First-principles data

PET-OMAD-S (machine-learned potential) gives Ti₃V₂N₄ (C2/m, No. 12) (at 4 gigapascals) a volume per atom of 10 Å3/atom.